First-principles data

| Crystal | Symmetry | System | Theory | Remark | Result | experimental value |
|---|---|---|---|---|---|---|
| S1 Sb2 Sn2 Te4 | P3̄m1 | holes | HSE06 + SOC | - | max. power factor/τ (Seebeck magnitude ≥ 100 μV/K, T = 300 K) 15 ×10¹⁰ W/(m K² s) | - |
| Au2 Cu1 In2 Mg1 Y3 | Amm2 | 197Au Mössbauer spectrum | r²SCAN | - | QS(Au) 2.26 mm/s; electric field gradient (EFG) Vzz at gold nuclei 20.4 ×10²¹ V/m²; (Vxx − Vyy)/Vzz at the Au site 0.53 | - |
| Hf1 Pt4 Sc3 | Pmmm | - | r²SCAN | - | electric field gradient (EFG) Vzz at hafnium nuclei 5.53 ×10²¹ V/m²; (Vxx − Vyy)/Vzz at the Hf site 0.35; Hf quadrupolar coupling constant CQ (absolute value) 451 MHz; frequency of the uppermost Hf NQR line 95.4 MHz | - |
| Fe1 Pt1 Sb2 Zr2 | I4̄2d | - | r²SCAN | - | Fröhlich α (holes) 0.510; hole polaron stabilization energy 17 meV; polaron-renormalised hole mass 1.6 m_e | - |
| Ca1 Cr1 O10 Si4 | P4/ncc | T = 300 K | r²SCAN+U | - | lattice thermal conductivity κL in the a direction 2.9 W/m-K; b-axis lattice thermal conductivity 2.9 W/m-K | - |
| Bi2 Mn1 O8 Te1 | C2/m | - | r²SCAN+U | - | mean atomic volume 13.6 Å³ per atom | - |
| Ga1 Ir1 Sn1 Sr1 | R3m | - | r²SCAN | - | Ir quadrupolar coupling constant CQ (absolute value) 362 MHz; frequency of the uppermost Ir NQR line 181 MHz | - |
| Bi1 Sb3 Te6 | Cm | holes | r²SCAN + SOC | The undoped crystal's own electrons and holes change the coefficient by 10 μV/K or more up to 10¹⁸ per cm³ at 300 K, up to 10¹⁹ at 600 K and up to 10²⁰ at 900 K, and the second set's often at heavier doping and lower temperature too. Those values hang on the gap, and on giving electrons and holes the same relaxation time. r2SCAN usually makes a gap too narrow. HSE06 gives these bands a gap of 0.12 eV | S (300 K, doping 1e+21 cm⁻³) 27 μV/K | - |
| MgPt3B | R-3m | - | r²SCAN | - | electric field gradient (EFG) Vzz at platinum nuclei -14.2 ×10²¹ V/m²; (Vxx − Vyy)/Vzz at the Pt site 0.01 | - |
| amorphous Si₀.₇₉La₀.₂₁O₀.₆₉N₀.₈₁ | - | - | r²SCAN+U with HSE06's shift | a learned potential made the glass | theoretical Tauc gap 4.672 eV; refractive index (633 nm) 1.918 | - |
| Ag2 Hg1 S4 Sn1 | I4̄2m | - | r²SCAN+rVV10 | - | electric field gradient (EFG) Vzz at mercury nuclei 8.59 ×10²¹ V/m²; (Vxx − Vyy)/Vzz at the Hg site 0.00; Hg quadrupolar coupling constant CQ (absolute value) 80.4 MHz; frequency of the uppermost Hg NQR line 40.2 MHz | - |
| Au1 Ca2 Sr1 | Pnma | 197Au Mössbauer spectrum | r²SCAN | - | QS(Au) 1.79 mm/s; electric field gradient (EFG) Vzz at gold nuclei 15.7 ×10²¹ V/m²; (Vxx − Vyy)/Vzz at the Au site 0.68 | - |
| Fe9 Hf1 Nb2 | R3̄m | - | r²SCAN + SOC | - | orbital magnetic moment of hafnium with spins along c -0.031 μB; μ_orb of Hf (spins ∥ a) -0.030 μB; μ_orb of Nb (spins ∥ a) -0.022 μB | - |
| Cu3 In4 N5 Sr8 | Immm | electrons | r²SCAN + SOC | The undoped crystal's own electrons and holes change the coefficient by 10 μV/K or more up to 10²¹ per cm³ at 300 K, up to 10²¹ at 600 K and up to 10²¹ at 900 K, and the second set's often at heavier doping and lower temperature too. Those values, of which some even have their sign reversed, hang on the overlap, and on giving electrons and holes the same relaxation time. r2SCAN can close a real gap | S (300 K, doping 1e+18 cm⁻³) -10 μV/K; S (300 K, doping 1e+19 cm⁻³) -11 μV/K; S (300 K, doping 1e+20 cm⁻³) -13 μV/K; S (300 K, doping 1e+21 cm⁻³) 10 μV/K | - |
| Au1 Ba3 Cu1 | C2/m | 197Au Mössbauer spectrum | r²SCAN+rVV10 | - | QS(Au) -0.79 mm/s; electric field gradient (EFG) Vzz at gold nuclei -6.99 ×10²¹ V/m²; (Vxx − Vyy)/Vzz at the Au site 0.67 | - |
| Cs1 Cu1 S6 | P1̄ | r2SCAN+rVV10 optimized structure | G0W0 from r²SCAN | - | theoretical smallest direct gap 2.36 eV | band gap = 2.2 eV |
| Mn1 Ni12 Zn3 | P4/mmm | - | r²SCAN + SOC | - | orbital magnetic moment of manganese with spins along c 0.014 μB; μ_orb of Mn (spins ∥ a) 0.014 μB | - |
| La3 O6 Y1 | Ia3̄ | - | r²SCAN | - | polaron-renormalised hole mass 4.2 m_e | - |
| 2H-MoS2 | P63/mmc | Nb on Mo's site, in the growth that favours it most | r²SCAN+rVV10 with HSE06 band edges | - | midgap formation energy -0.50 eV | - |
| CoNi | C2/m | - | r²SCAN + SOC | - | μ_orb of Co (spins ∥ [1 0 −0.87]) 0.083 μB; μ_orb of Ni (spins ∥ [1 0 −0.87]) 0.045 μB; μ_orb of Co (spins ∥ [0.35 0 1]) 0.077 μB; μ_orb of Ni (spins ∥ [0.35 0 1]) 0.046 μB | - |
| KHgIBr2 | P21/m | - | r²SCAN+rVV10 | - | electric field gradient (EFG) Vzz at mercury nuclei -26.3 ×10²¹ V/m²; (Vxx − Vyy)/Vzz at the Hg site 0.88 | - |
| Au2 Ga1 Ni1 O4 | P3̄m1 | - | r²SCAN+U | - | (Vxx − Vyy)/Vzz at the Ni site 0.35; electric field gradient (EFG) Vzz at gold nuclei -17.9 ×10²¹ V/m²; (Vxx − Vyy)/Vzz at the Au site 0.07 | - |
| 2D heterostructure MoSeS/BiTeCl | - | - | HSE06 with a spin-orbit shift | - | theoretical band gap Eg of the bottom layer 1.337 eV; theoretical band gap Eg of the top layer 1.938 eV | - |
| MgSe2O7 | P-1 | at 300 K | r²SCAN | - | τ_median of heat-conducting phonons 6.2 ps | - |
| Hf3IrSi3 | C2/m | - | r²SCAN | - | electric field gradient (EFG) Vzz at iridium nuclei 13.7 ×10²¹ V/m²; (Vxx − Vyy)/Vzz at the Ir site 0.72; Ir quadrupolar coupling constant CQ (absolute value) 271 MHz; frequency of the uppermost Ir NQR line 147 MHz | - |
| Al₀.₉Hf₀.₁O₁.₅₅ deposited on InGaAs₂ | - | - | r²SCAN | a learned potential made the glass; this method failed its lab check | insulator density 3.883 g/cm^3; relative permittivity of the insulating film at optical frequencies 2.891 | - |
| TaMn2Fe5 | I4/mmm | - | r²SCAN + SOC | - | orbital magnetic moment of tantalum with spins along c -0.003 μB; orbital magnetic moment of manganese with spins along c 0.009 μB; μ_orb of Ta (spins ∥ a) -0.020 μB; μ_orb of Mn (spins ∥ a) 0.012 μB | - |
| Sc₂O₃ deposited on GaP | - | - | r²SCAN | a learned potential made the glass; this method failed its lab check | insulator density 3.718 g/cm^3; relative permittivity of the insulating film at optical frequencies 4.258 | - |
| Fe1 La1 Sc3 | Pm3̄m | - | r²SCAN | - | Curie-Weiss temperature θCW 18 K | - |
| barium zinc niobate | P3̄m1 | F_O center, Wyckoff position 6i (0.17, 0.83, 0.68), at the chemical potential limit that most favours the defect | r²SCAN with HSE06 band edges | further charges may be stable | midgap formation energy -0.77 eV | - |
| CaC2-type yttrium dicarbide | - | T = 300 K | r²SCAN | - | Λ_median of heat-carrying phonons 100 nm; thermal-conductivity-weighted median phonon group velocity 3.9 km s⁻¹; τ_median of heat-conducting phonons 21 ps | - |
| Cs1 Hg3 Pd1 | Pm3̄m | - | r²SCAN | - | electric field gradient (EFG) Vzz at mercury nuclei -53.4 ×10²¹ V/m²; (Vxx − Vyy)/Vzz at the Hg site 0.00; Hg quadrupolar coupling constant CQ (absolute value) 499 MHz; frequency of the uppermost Hg NQR line 250 MHz | - |